At the r²SCAN+rVV10 level, Ac2H (space group R3m, rhombohedral) shows a net spin moment of 0.17 μB/atom.
At the HSE06 level, AsBa2NSr (space group Ama2, orthorhombic) shows a net spin moment of 0.00 μB/atom.
At the r²SCAN+rVV10 level, Cl3PbTl (space group Cmcm, orthorhombic) shows a net spin moment of 0.00 μB/atom.
According to rev-vdW-DF2, BaCdHTl (space group P4/nmm, tetragonal) has a net spin moment of 0.00 μB/atom.
At the r2SCAN level, HfNbP (space group Pnma, orthorhombic) shows a net spin moment of 0.00 μB/atom.
According to r2SCAN, CsCuLa2S3Te (space group Cmcm, orthorhombic) has a net spin moment of 0.00 μB/atom.
According to r²SCAN+rVV10, TmAgS2 (space group Pmc21) (remark: 4f moments left out) has a net spin moment of 0.00 μB/atom.
At the r2SCAN level, AlO4PmSr (space group I4mm, tetragonal) (remark: 4f moments left out) shows a net spin moment of 0.00 μB/atom.
According to r²SCAN+U, rutile MnF2 (space group P42/mnm) has a net spin moment of 0.00 μB/atom.
According to r2SCAN, B4GeO7 (space group Pmn2_1, orthorhombic) has a net spin moment of 0.00 μB/atom.
At the r2SCAN level, BaF4Zn (space group I4_1/a, tetragonal) shows a net spin moment of 0.00 μB/atom.
At the r2SCAN level, N3Ta2 (space group P-4m2, tetragonal) shows a net spin moment of 0.00 μB/atom.
According to r2SCAN, Pt2RhTi (space group P4/mmm, tetragonal) has a net spin moment of 0.00 μB/atom.
At the r²SCAN+D4 level, Ga3HSe3Si2 (space group P-3m1, trigonal) shows a net spin moment of 0.00 μB/atom.
According to r²SCAN+rVV10, Ge4Li2Te5 (space group P-3m1, trigonal) has a net spin moment of 0.00 μB/atom.
According to r²SCAN+rVV10, C2ILa2 (space group C2/m, monoclinic) has a net spin moment of 0.00 μB/atom.
At the r2SCAN level, CdH2O2 (space group P-3m1, trigonal) shows a net spin moment of 0.00 μB/atom.
At the PBEsol level, Ca2Ge2Bi (space group P4/mbm) shows a net spin moment of 0.00 μB/atom.
According to r2SCAN, MgMn3N (space group Pm-3m, cubic) (remark: the magnetic order is undecided) has a net spin moment of 0.00 μB/atom.
According to r2SCAN, AuC2N2Na (space group R-3m, rhombohedral) has a net spin moment of 0.00 μB/atom.
At the r2SCAN level, LiN3Ti2 (space group Cmcm, orthorhombic) shows a net spin moment of 0.00 μB/atom.
According to r2SCAN, AsF21Hf4Rb8 (space group P3m1, trigonal) has a net spin moment of 0.00 μB/atom.
According to HSE06, K2Pd(CN)4 (space group P21/c) has a net spin moment of 0.00 μB/atom.
According to r2SCAN, AcAlO4Sr (space group Cmcm, orthorhombic) has a net spin moment of 0.00 μB/atom.